DFT results

crystal	case	method	remark	result
SrTiO3 in the cubic Pm-3m structure with 3.7% of the Ti atoms replaced by Nb (6.2×10²⁰ cm⁻³)	periodic charge-neutral doping, pristine r2SCAN lattice constants, SOC not included	LAK on r2SCAN geometries	not checked against measurements; forms that distort the whole host were lower	ε_F − ε_c 0.111 eV
Br-substituted 2H-MoSe2 (P63/mmc, 1% of Se replaced, N_Br = 3.2×10²⁰ cm⁻³)	bulk layered material, ordered neutral dopants, lattice constants fixed at pristine r2SCAN+rVV10 values, SOC neglected	r2SCAN on r2SCAN+rVV10 geometries	not checked against measurements; the sampled k-points may miss some valleys	Fermi level referenced to the CBM in the charged, jellium-compensated undoped cell with as many conduction electrons 0.083 eV
diamond (Fd-3m structure) in which antimony substitutes for 1.56% of the carbon atoms (2.8×10²¹ impurities per cubic centimeter)	periodic charge-neutral doping, pristine r2SCAN lattice constants, SOC not included	HSE06 on r2SCAN geometries	not checked against measurements; the Fermi level is uncertain	ε_F − ε_c 0.394 eV
P-4m2 InAlP2 doped with 3.4×10^20 cm^-3 Se on P sites (1.56% substitution)	ordered alloy, periodic dopants in charge state q = 0, undoped lattice parameters from r2SCAN, w/o SOC	TASK on r2SCAN geometries	not checked against measurements; the sampled k-points may miss some valleys	ε_F − ε_c 0.038 eV
selenium-doped GaP (F-43m) with a dopant concentration of 7.7×10²⁰ atoms/cm³ (3.12% of the phosphorus replaced)	periodic charge-neutral doping, pristine r2SCAN lattice constants, SOC not included	LAK on r2SCAN geometries	not checked against measurements; the sampled k-points may miss some valleys	Fermi level referenced to the CBM in the charged, jellium-compensated undoped cell with as many conduction electrons 0.211 eV
tellurium-doped BAs (F-43m) with a dopant concentration of 5.7×10²⁰ atoms/cm³ (1.56% of the arsenic replaced)	periodic charge-neutral doping, pristine r2SCAN lattice constants, SOC not included	r2SCAN meta-GGA	not checked against measurements	Fermi level referenced to the CBM in the charged, jellium-compensated undoped cell with as many conduction electrons 0.199 eV
ZnO (P63mc) with Ge on 2.78% of the Zn sites (1.2×10²¹ cm⁻³)	periodic array of neutral dopants, at the undoped r2SCAN lattice, site symmetry 3m, no spin-orbit coupling	LAK on r2SCAN geometries	not checked against measurements; another form is close in energy, and other methods may prefer it	Fermi level referenced to the CBM in the charged, jellium-compensated undoped cell with as many conduction electrons 1.653 eV
BP (F-43m) with Sn on 3.12% of the B sites (1.3×10²¹ cm⁻³)	periodic array of neutral dopants, at the undoped r2SCAN lattice, no spin-orbit coupling	HSE06 on r2SCAN geometries	not checked against measurements	Fermi level referenced to the CBM in the charged, jellium-compensated undoped cell with as many conduction electrons 0.312 eV
β-Ga2O3 (C2/m) with Ta on 4.17% of the Ga sites (1.6×10²¹ cm⁻³)	periodic array of neutral dopants, site beside 6 O, at the undoped r2SCAN lattice, site symmetry m, no spin-orbit coupling	HSE06 on r2SCAN geometries	not checked against measurements	ε_F − ε_c 1.370 eV
Re-substituted 2H-MoSe2 (P63/mmc, 4.17% of Mo replaced, N_Re = 6.7×10²⁰ cm⁻³)	bulk layered material, ordered neutral dopants, lattice constants fixed at pristine r2SCAN+rVV10 values, SOC neglected	TASK on r2SCAN+rVV10 geometries	not checked against measurements; the sampled k-points may miss some valleys	Fermi level referenced to the CBM in the charged, jellium-compensated undoped cell with as many conduction electrons 0.082 eV
GaSb:Se (F-43m, [Se] = 1.1×10²¹ cm⁻³, 6.25% of the Sb sublattice)	non-SOC calculation, ordered array of charge-neutral dopants, undoped r2SCAN+rVV10 cell parameters	r2SCAN meta-GGA	not checked against measurements; the Fermi level is uncertain; the sampled k-points may miss some valleys	ε_F − ε_c 0.808 eV
silicon-doped InAlP2 (P-4m2) with [Si_In] = 1.4×10²¹ cm⁻³ (12.5% of that sublattice)	ordered alloy, periodic dopants in charge state q = 0, undoped lattice parameters from r2SCAN, w/o SOC	HSE06 on r2SCAN geometries	not checked against measurements	Fermi energy referenced to the CBM (RBA, dopant-free host, same electron density) 0.415 eV; g(E_F) of the undoped host in the rigid-band model at equal electron concentration 6.9e+21 per eV per cm³
AlAs (F-43m) with Se on 3.12% of the As sites (6.8×10²⁰ cm⁻³)	periodic array of neutral dopants, at the undoped r2SCAN lattice, no spin-orbit coupling	LAK on r2SCAN geometries	not checked against measurements	Fermi level referenced to the CBM in the charged, jellium-compensated undoped cell with as many conduction electrons 0.300 eV
γ-InSe (R3m) with Si on 2% of the In sites (3.4×10²⁰ cm⁻³)	bulk layered crystal, periodic array of neutral dopants, site beside 3 Se and 1 In (in its layer's lower half, along z), at the undoped r2SCAN+rVV10 lattice, site symmetry 3m, no spin-orbit coupling	r2SCAN on r2SCAN+rVV10 geometries	not checked against measurements; another form is close in energy, and other methods may prefer it; the sampled k-points may miss some valleys	Fermi level referenced to the CBM in the charged, jellium-compensated undoped cell with as many conduction electrons 0.724 eV
MgZnO2 in space group Pmc2₁ with 3.12% Sb substitution on the Zn sublattice, 6.6×10²⁰ cm⁻³	ordered alloy, periodic neutral dopants, undoped r2SCAN lattice parameters, site sym. m, w/o SOC	LAK on r2SCAN geometries	not checked against measurements; another form is close in energy, and other methods may prefer it	Fermi energy referenced to the CBM (RBA, dopant-free host, same electron density) 0.740 eV; g(E_F) of the undoped host in the rigid-band model at equal electron concentration 1.6e+21 per eV per cm³
rhombohedral InGaZnO4 (R3m) with Sc substituting for 11.1% of the Zn (1.4×10²¹ dopants per cm³)	crystalline, separate Ga and Zn layers, periodic dopants (q = 0), undoped r2SCAN cell, w/o SOC	HSE06 on r2SCAN geometries	not checked against measurements	ε_F − ε_c 1.342 eV